Al2TeSSe (Cc, No. 9) was studied in WC, where its theoretical band gap equals 2.39 eV.